Calculated properties

Formula, Space group, System, Functional, Gd isomer shift relative to the SmPd₃ source [mm/s], Nuclear quadrupole coupling constant of gadolinium [mm/s], Gd-site Vzz [×10²¹ V/m²], Electric field gradient asymmetry η at the gadolinium nucleus
Gd2CoGa8, P4/mmm, 155Gd Mössbauer spectrum, r²SCAN, 0.54, 0.15, 0.33, 0.98